Calculated properties

| formula | symmetry | case | theory | remark | ⁶⁷Zn Fermi contact parameter a [MHz] | ⁶⁷Zn anisotropic hyperfine constant b (A∥ = a + 2b) [MHz] |
|---|---|---|---|---|---|---|
| InGaZnO₄ | P2/m | substitutional W impurity at the In site (W_In), Ga and Zn ordered in rows, charge +2, spin 1/2, on the In site with 6 O at a mean 2.19 Å, about Ci symmetry, nucleus: Zn with 4 O at 1.96 to 2.06 Å, 3.58 Å from the atom with the most spin, mean of 2 alike | r2SCAN on HSE06 geometries | sensitive to the k-mesh; the isotropic part lacks core polarization | 4.70 | 0.28 |
| wurtzite ZnO | P6₃mc | substitutional Pb impurity at the Zn site (Pb_Zn), charge +1, spin 1/2, about C3v symmetry, nucleus: Zn with 4 O at 1.97 to 1.98 Å, 5.24 Å from the atom with the most spin | DD-PBE0 on HSE06 geometries | the isotropic part lacks core polarization | -0.82 | 0.07 |
| C-type Y₂O₃ | - | substitutional Zn impurity at the Y site (Zn_Y), charge +2, spin 3/2, on the Y site with 6 O at a mean 2.28 Å, about C3 symmetry, nucleus: Zn with 3 O at 1.94 Å, part of the defect, 2.91 Å from the atom with the most spin | r2SCAN on HSE06 geometries | a lower, rearranged state exists; the ground state is unsure; the isotropic part lacks core polarization | -5.38 | 0.11 |
| corundum (Al₂O₃) | - | pair made of a substitutional Zn impurity at the Al site and an O monovacancy (Zn_Al–V_O), charge 0, spin 1/2, about C1 symmetry, nucleus: Zn with 4 O at 1.96 to 2.17 Å, part of the defect and with the most spin | r2SCAN on HSE06 geometries | the isotropic part lacks core polarization | 224 | 11.7 |
| zincblende GaP | F4̄3m | pair made of a substitutional Zn impurity at the Ga site and a substitutional Zn impurity at the Ga site (Zn_Ga–Zn_Ga), charge -1, spin 1/2, about C2v symmetry, nucleus: Zn with 4 P at 2.35 to 2.39 Å, part of the defect, 2.39 Å from the atom with the most spin, mean of 2 alike | DD-PBE0 on HSE06 geometries | probably depends on the cell's size; the isotropic part lacks core polarization | -10.8 | 3.13 |
| rutile SnO₂ | P4₂/mnm | pair made of a substitutional Zn impurity at the Sn site and a substitutional Zn impurity at the Sn site (Zn_Sn–Zn_Sn), charge -3, spin 1/2, about Cs symmetry, nucleus: Zn with 6 O at 2.01 to 2.15 Å, part of the defect, 2.15 Å from the atom with the most spin | DD-PBE0 on HSE06 geometries | the isotropic part lacks core polarization | -8.39 | -0.44 |
| beta-Ga₂O₃ | - | pair made of a substitutional Fe impurity at the Ga site and a substitutional Zn impurity at the Ga site (Fe_Ga–Zn_Ga), charge +1, spin 3/2, on the Ga site with 4 O at a mean 1.84 Å and the Ga site with 6 O at a mean 2.00 Å, about C1 symmetry, nucleus: Zn with 4 O at 1.88 to 2.07 Å, part of the defect, 3.43 Å from the atom with the most spin | r2SCAN on HSE06 geometries | the ground state is unsure; the isotropic part lacks core polarization | -1.72 | 0.77 |
| w-AlN | - | pair made of a substitutional Li impurity at the Al site and a substitutional Zn impurity at the Al site (Li_Al–Zn_Al), charge -1, spin 1, about Cs symmetry, nucleus: Zn with 4 N at 1.98 to 2.04 Å, part of the defect, 3.16 Å from the atom with the most spin | HSE06 | the isotropic part lacks core polarization | -11.7 | -1.74 |